Calculated properties

cubic magnesium selenide (100) deposited on rhombohedral GST124(0001) by r2SCAN+rVV10 with HSE06 band edges (remark: this method missed its lab check) => ΔE<sub>c</sub> (MgSe relative to GeSb<sub>2</sub>Te<sub>4</sub>) 1.53 eV
K2Mn2O3 (P21/c) by r2SCAN + SOC => m<sub>orb</sub>(Mn) for M ∥ b 0.002 μB, orbital magnetic moment of manganese with spins along [1 0 0.87] 0.002 μB